Relaxed structures from a DFT study of the aqueous cleavage of the Ta-O bond of TaO(OH)2-OTaO(OH)2 (a cluster model of Ta2O5) by F⁻; 3 further explicit waters

They can include metastable forms and fragments. Learned potentials proposed many of the starting structures.

An intermediate (1 F, 10 H, 10 O and 2 Ta atoms, charge -1, singlet), relaxed in B3LYP-D4 in a continuum of water:
23
pbc="F F F"
O 3.177 -0.032 -1.281
Ta 1.94 -0.642 -0.165
O 1.699 1.23 1.033
O 3.149 -1.11 1.343
O 0.29 0.127 -0.969
Ta -1.466 0.855 -0.827
O -2.437 -0.466 -1.949
O -1.972 -0.338 0.751
O -0.65 2.118 0.552
F -3.145 1.89 -0.464
O 1.664 -2.457 -0.868
O 0.34 -1.38 1.452
O -1.241 1.992 -2.421
H 0.776 1.658 0.955
H -1.961 2.49 -2.836
H -2.726 -0.942 0.706
H -1.203 2.6 1.182
H 1.93 1.181 1.973
H 2.199 -2.755 -1.617
H 0.293 -2.337 1.594
H -2.827 -1.275 -1.589
H -0.593 -1.074 1.24
H 2.764 -1.333 2.203

An intermediate (1 F, 10 H, 10 O and 2 Ta atoms, charge -1, singlet), relaxed in B3LYP-D4 in a continuum of water:
23
pbc="F F F"
O 0.174 -1.502 1.555
Ta 0.038 0.397 1.888
O 1.88 0.678 1.086
O 0.828 0.381 3.689
O -0.74 0.349 -0.143
Ta -0.16 -0.608 -1.986
O 0.348 -1.503 -3.647
O 1.635 -0.306 -1.377
O -0.226 2.361 1.639
F -2.131 -0.829 -2.236
O -1.756 0.36 2.687
O -0.324 -2.331 -0.976
O -0.403 1.11 -2.896
H 2.27 1.564 1.087
H 0.01 -1.94 0.683
H 1.84 0.078 -0.477
H 0.577 -2.444 -3.666
H 0.21 2.844 0.924
H -2.275 1.136 2.941
H -1.16 -2.82 -0.985
H -1.237 1.448 -3.25
H -1.19 1.188 -0.325
H 1.792 0.389 3.783

The reactants' complex (1 F, 10 H, 10 O and 2 Ta atoms, charge -1, singlet), relaxed in B3LYP-D4 in a continuum of water:
23
pbc="F F F"
O -2.344 -1.181 2.289
Ta -1.785 -0.573 0.72
O -3.426 -0.461 -0.368
O -1.172 -2.207 -0.271
O 0.076 -0.084 0.891
Ta 1.592 0.372 -0.283
O 2.752 -0.495 1.1
O 3.25 0.383 -1.355
O 1.313 -1.812 -0.992
F -0.414 3.202 1.353
O -2.064 1.541 0.908
O 0.448 0.614 -1.868
O 1.626 2.208 0.218
H -3.434 -0.044 -1.242
H 2.299 -0.893 1.857
H -2.932 1.943 0.759
H 1.901 -2.429 -0.529
H 0.843 2.645 0.686
H -1.323 2.302 1.12
H 0.374 -2.106 -0.781
H 4.086 -0.022 -1.084
H 0.147 -0.092 -2.456
H -1.812 -2.811 -0.674
